DFT results

low-density a-InGaZnO$_{4}$ model with ρ = 5.24 g·cm⁻³, Ga atom (with a share of the trapped electrons; neighbours O at 1.85, 1.86 and 1.97 Å; nearest metal Ga at 2.67 Å; 1.67 Å from the defect) at an O vacancy (charge 0; the missing O was bonded to 2 Ga and 1 Zn; nearest metals Ga at 1.6 Å, Ga at 1.7 Å, Zn at 2.6 Å, Ga at 3.3 Å and Zn at 3.5 Å) | r2SCAN ΔSCF (remark: not checked against measurements; a learned potential made the glass) | Ga 2p chemical shift in binding energy, referenced to the average of all Ga sites in the defect-free film: -0.25 eV
am-Ga$_{2}$O$_{3}$, Ga atom (neighbours O at 1.86, 1.86, 1.87 and 1.90 Å; nearest metal Ga at 2.85 Å), undefected host, quenched structure no. 3 | HSE06 ΔSCF on r2SCAN geometries (remark: not checked against measurements; a learned potential made the glass) | Ga 2p chemical shift in binding energy, referenced to the average of all Ga sites in the defect-free film: 0.22 eV
In-Ga-Zn oxide (amorphous, 4:2:3 metal atomic ratio), random atom, defectless | r2SCAN ΔSCF (remark: not checked against measurements; a learned potential made the glass) | Ga 2p ⟨ΔE$_{b}$⟩ over 12 sites (zero at the mean Ga binding energy of the film without defects): -0.08 eV | Ga 2p binding energy minus its mean over Ga atoms in the defect-free film, lowest of 12 sites: -0.59 eV | highest of 12 site-resolved gallium 2p binding-energy shifts, with the gallium mean in the defect-free film taken as zero: 0.28 eV | 1σ spread of the Ga 2p core-level binding-energy shift over 12 sites: 0.26 eV | mean Ga 2p core-level binding-energy shift over the 9 sites bonded to 4 O (relative to the Ga mean in the defect-free film): -0.10 eV | mean Ga 2p core-level binding-energy shift over the 3 sites bonded to 5 O (relative to the Ga mean in the defect-free film): -0.02 eV
amorphous In-Ga-Zn oxide (In:Ga:Zn = 5:1:6), Ga atom (with a share of the trapped electrons; neighbours O at 1.81 and 1.87 Å; nearest metal In at 2.80 Å; 2.3 Å from the defect) at an O vacancy holding one H (charge -1; as H on metal; the missing O was bonded to 1 In, 1 Ga and 2 Zn; nearest metals Zn at 2.0 Å, In at 2.1 Å, Zn at 2.3 Å, Ga at 2.4 Å and Zn at 2.9 Å) | HSE06 ΔSCF on r2SCAN geometries (remark: not checked against measurements; a learned potential made the glass; it may ionize in a larger cell; metals trap two of the electrons, and in HSE06 such forms are almost never as stable as charge +1; without the cell's charged background, about 0.2 eV higher per unit of positive charge) | Ga 2p chemical shift in binding energy, referenced to the average of all Ga sites in the defect-free film: -0.19 eV
GaN, As$_{N}$ defect, charge 0, atom: Ga with 3 N at 1.94 Å and 1 As at 2.25 Å, 2.3 Å from the defect | r2SCAN ΔSCF (remark: such values missed their lab check, which had only other elements) | change in gallium 2p binding energy from its perfect-crystal value: -0.14 eV | initial-state contribution to the Ga 2p core-level shift relative to the perfect crystal: 0.11 eV | core-hole screening component of the gallium 2p XPS chemical shift vs. the defect-free crystal: -0.25 eV
a-Al$_{2}$O$_{3}$/β-Ga$_{2}$O$_{3}$($\bar{2}$01), Ga atom (bonded to 4 O at 1.83 to 1.87 Å; 5.2 Å into the β-Ga2O3 from the interface) in a stack | r2SCAN ΔSCF on HSE06 geometries (remark: atoms' shifts narrowly missed their lab check; one small model of the interface; the glass has partly ordered) | Ga 2p core-electron binding energy (CEBE) minus its mean inside the β-Ga$_{2}$O$_{3}$: -0.09 eV
In-Ga-Zn oxide (amorphous, 1:2:1 metal atomic ratio), Ga atom (with a share of the trapped electrons; neighbours O at 1.88, 1.90 and 1.94 Å; nearest metal Ga at 2.52 Å; 1.66 Å from the defect) at an O vacancy (charge 0; the missing O was bonded to 3 Ga; nearest metals Ga at 1.5 Å, Ga at 1.7 Å, Ga at 2.6 Å, Ga at 3.4 Å and Zn at 3.4 Å) | LAK ΔSCF on r2SCAN geometries (remark: not checked against measurements; a learned potential made the glass) | Ga 2p chemical shift in binding energy, referenced to the average of all Ga sites in the defect-free film: -0.23 eV
Si, (S$_{Si}$–Ga$_{Si}$) defect complex, charge +1, atom: Ga with 3 Si at 2.37 Å and 1 S at 2.64 Å, part of the defect | PBEsol ΔSCF on r2SCAN geometries (remark: such values missed their lab check, which had only other elements; one k-point can split like atoms by about 0.3 eV) | ΔE$_{B}$(Ga 2p) relative to Ga_Si (q = -1): 1.26 eV
AsGa, (V$_{As}$–Si$_{As}$) defect complex, charge 0, atom: Ga with 1 Si at 2.34 Å and 2 As at 2.42 Å, 2.3 Å from the defect | PBEsol ΔSCF on r2SCAN geometries (remark: such values missed their lab check, which had only other elements; one k-point can split like atoms by about 0.3 eV) | change in gallium 2p binding energy from its perfect-crystal value: -0.06 eV
SiO2 on the polar faces of GaN, Ga atom (bonded to 3 O at 1.81 to 1.90 Å and 1 N at 2.03 Å; 5.4 Å from the defect's centre; 1.2 Å into the amorphous SiO2 from the interface at the N face (000-1) of GaN) at interstitial H (charge +1; 2.4 Å into the amorphous SiO2 from the interface at the N face (000-1) of GaN) in a stack | HSE06 ΔSCF (remark: atoms' shifts narrowly missed their lab check; one small model of the interface; includes this model's interface dipole) | Ga 2p binding energy shift referenced to the average in the interior of defect-free GaN: 0.92 eV
amorphous Ga-Zn mixed oxide with a molar Ga-to-Zn ratio of 1:5, Ga atom (neighbours O at 1.80, 1.83, 1.85 and 1.86 Å; nearest metal Zn at 2.76 Å), undefected host, quenched structure no. 1 | r2SCAN ΔSCF (remark: not checked against measurements; a learned potential made the glass) | Ga 2p chemical shift in binding energy, referenced to the average of all Ga sites in the defect-free film: -0.29 eV
In-Ga-Zn oxide (amorphous, 3:1:1 metal atomic ratio), Ga atom (with a share of the trapped electrons; neighbours O at 1.83, 1.85 and 1.90 Å; nearest metal In at 2.64 Å; 2.47 Å from the defect) at an O vacancy holding one H (charge -1; as H on metal; the missing O was bonded to 2 In and 2 Zn; nearest metals Zn at 2.0 Å, In at 2.3 Å, In at 2.4 Å, Ga at 2.5 Å and Zn at 2.6 Å) | r2SCAN ΔSCF (remark: not checked against measurements; a learned potential made the glass; it may ionize in a larger cell; metals trap two of the electrons, and in HSE06 such forms are almost never as stable as charge +1; without the cell's charged background, about 0.2 eV higher per unit of positive charge) | Ga 2p chemical shift in binding energy, referenced to the average of all Ga sites in the defect-free film: -0.53 eV
amorphous In-Ga oxide (In:Ga = 1:1), Ga atom (neighbours O at 1.80, 1.86 and 1.89 Å; H at 1.62 Å; nearest metal Ga at 2.83 Å; 1.62 Å from the defect) at an O vacancy holding one H (charge -1; as H on metal; the missing O was bonded to 1 In and 2 Ga; nearest metals Ga at 1.9 Å, Ga at 2.0 Å, In at 2.2 Å, In at 3.1 Å and Ga at 3.2 Å) | LAK ΔSCF on r2SCAN geometries (remark: not checked against measurements; a learned potential made the glass; it may ionize in a larger cell; metals trap two of the electrons, and in HSE06 such forms are almost never as stable as charge +1; without the cell's charged background, about 0.2 eV higher per unit of positive charge) | Ga 2p chemical shift in binding energy, referenced to the average of all Ga sites in the defect-free film: -0.15 eV
amorphous In-Ga-Zn oxide (In:Ga:Zn = 1:3:2), Ga atom (with a share of the trapped electrons; neighbours O at 1.83, 1.88 and 1.95 Å; nearest metal Ga at 2.87 Å; 1.61 Å from the defect) at an O vacancy (charge 0; the missing O was bonded to 2 Ga and 1 Zn; nearest metals Ga at 1.6 Å, Ga at 1.7 Å, Zn at 1.8 Å, Ga at 3.7 Å and Zn at 3.9 Å) | HSE06 ΔSCF on r2SCAN geometries (remark: not checked against measurements; a learned potential made the glass) | Ga 2p chemical shift in binding energy, referenced to the average of all Ga sites in the defect-free film: -0.43 eV
In-Ga-Zn oxide (amorphous, 2:1:2 metal atomic ratio), Ga atom (neighbours O at 1.83, 1.84, 1.85 and 1.87 Å; nearest metal Zn at 3.07 Å), undefected host, quenched structure no. 3 | LAK ΔSCF on r2SCAN geometries (remark: not checked against measurements; a learned potential made the glass) | Ga 2p chemical shift in binding energy, referenced to the average of all Ga sites in the defect-free film: 0.01 eV
amorphous Ga-Zn mixed oxide with a molar Ga-to-Zn ratio of 1:1, Ga atom (neighbours O at 1.84, 1.86, 1.89 and 1.97 Å; nearest metal Zn at 3.02 Å; 2.04 Å from the defect) at an O vacancy (charge +2; the missing O was bonded to 2 Ga and 1 Zn; nearest metals Ga at 1.9 Å, Ga at 2.0 Å, Zn at 2.2 Å, Zn at 3.1 Å and Ga at 3.2 Å) | LAK ΔSCF on r2SCAN geometries (remark: not checked against measurements; a learned potential made the glass; without the cell's charged background, about 0.2 eV higher per unit of positive charge) | Ga 2p chemical shift in binding energy, referenced to the average of all Ga sites in the defect-free film: 0.79 eV
amorphous Ga-Zn mixed oxide with a molar Ga-to-Zn ratio of 5:1, Ga atom (with a share of the trapped electrons; neighbours O at 1.91, 1.91 and 1.92 Å; nearest metal Ga at 2.48 Å; 2.0 Å from the defect) at an O vacancy holding one H (charge -1; as H on metal; the missing O was bonded to 3 Ga; nearest metals Ga at 1.3 Å, Ga at 2.0 Å, Ga at 2.4 Å, Ga at 3.0 Å and Ga at 3.5 Å) | r2SCAN ΔSCF (remark: not checked against measurements; a learned potential made the glass; metals trap two of the electrons, and in HSE06 such forms are almost never as stable as charge +1; without the cell's charged background, about 0.2 eV higher per unit of positive charge) | Ga 2p chemical shift in binding energy, referenced to the average of all Ga sites in the defect-free film: -0.69 eV
amorphous In-Ga mixed oxide with a molar In-to-Ga ratio of 2:1, Ga atom (neighbours O at 1.82, 1.82, 1.83 and 1.95 Å; nearest metal In at 3.08 Å), undefected host, quenched structure no. 2 | HSE06 ΔSCF on r2SCAN geometries (remark: not checked against measurements; a learned potential made the glass) | Ga 2p chemical shift in binding energy, referenced to the average of all Ga sites in the defect-free film: -0.03 eV